r2SCAN+rVV10 predicts that a loss peak (mostly the O-H stretch of OH bonded to Al; the lower in wavenumber of 2 such) in the infrared difference spectrum (after less before, reacting groups only, field normal to the surface, 20 cm-1 line width) of the step O-H* + HfCl4 → O-HfCl3* + HCl on amorphous Al2O3 slab bearing 7.2 OH per square nanometer of surface (1.1 nm² per periodic cell) (remark: not checked against measurements; one small patch, and a learned potential made the glass; other bonds also changed, which the equation doesn't show; the product may have lower forms) has a magnitude of the negative IR difference peak per cell, as the intensity of one line of equal height of 26 km/mol. r2SCAN+rVV10 gives a loss peak (mostly the N-H stretch of NH bonded to two Si) in the infrared difference spectrum (after less before, reacting groups only, field normal to the surface, 20 cm-1 line width) of the step N-HfCl(NH2)2* + NH3 → N-Hf(NH2)3* + HCl (earlier: HfCl4 binds at N-H and loses Cl as HCl, then NH3 replaces the grafted group's Cl with NH2, releasing HCl (twice)) on β-Si3N4(0001) with 6.0 NH2 and 6.0 NH per nm² (1.5 nm² cell) (remark: not checked against measurements; the product may have lower forms) a magnitude of the negative IR difference peak per cell, as the intensity of one line of equal height of 20 km/mol. r2SCAN+rVV10 predicts that a loss peak (mostly the symmetric N-H stretch of NH2 bonded to Hf) in the infrared difference spectrum (after less before, reacting groups only, field normal to the surface, 20 cm-1 line width) of the step N-H* + N-Hf(NH2)3* → (N)2Hf(NH2)2* + NH3 (earlier: HfCl4 binds at N-H and loses Cl as HCl, then NH3 replaces the grafted group's Cl with NH2, releasing HCl (three times)) on AlN(10-10) with NH2 and H coadsorbed one per site on all first-layer Al and N atoms respectively (0.9 nm² per periodic cell) (remark: not checked against measurements; the product may have lower forms) has a magnitude of the negative IR difference peak per cell, as the intensity of one line of equal height of 4.3 km/mol. r2SCAN+rVV10 predicts that a loss peak (mostly the O-H stretch of hydrogen-bonded OH bonded to Si; the higher in wavenumber of 2 such) in the infrared difference spectrum (after less before, reacting groups only, field normal to the surface, 20 cm-1 line width) of the step In-O-H* + HfCl4 → In-O-HfCl3* + HCl (earlier: InMe3 binds at O-H and loses Me as CH4, then H2O replaces the grafted group's Me with OH, releasing CH4 (twice)) on α-cristobalite SiO2(101) with 4.9 single silanols per nm² (1.6 nm² cell) (remark: not checked against measurements; the product may have lower forms) has a magnitude of the negative IR difference peak per cell, as the intensity of one line of equal height of 300 km/mol. r2SCAN+rVV10 gives a loss peak (mostly the Si-H stretch of SiH bonded to three Ru) in the infrared difference spectrum (after less before, reacting groups only, field normal to the surface, 20 cm-1 line width) of the step Cl* + SiH3* → SiH3Cl (earlier: SiH3Cl dissociates at its bond to Cl) on clean Ru(0001) surface (1.0 nm² per periodic cell) (remark: not checked against measurements; the product may have lower forms) a magnitude of the negative IR difference peak per cell, as the intensity of one line of equal height of 27 km/mol. r2SCAN+rVV10 gives a loss peak (mostly the umbrella of CH3 bonded to C) in the infrared difference spectrum (after less before, reacting groups only, field normal to the surface, 20 cm-1 line width) of the step Et* + H* → C2H6 (earlier: C2H6 dissociates at a bond to H) on clean Rh(111) surface (1.0 nm² per periodic cell) (remark: not checked against measurements; the product may have lower forms) a magnitude of the negative IR difference peak per cell, as the intensity of one line of equal height of 2.9 km/mol.